Calculated properties

When NpCu2Rb2Te4 in C2/m, #12 is calculated with HSE06, the calculated band gap is 0.61 eV.